Task: estimate the r2SCAN+D3(BJ)-ATM result for an atomically thin sheet of Li2TeCl6 [No. 162] (thickness of 2 layers).
Answer: electron affinity χ 4.37 eV

Task: estimate the DFT-r2SCAN result for a neutral missing phosphorus atom (VP) in SrCoZnP [No. 129] (calculated in a cell of 32 atoms) (remark: doubtful).
Answer: net spin magnetic moment per cell 0.000 Bohr magnetons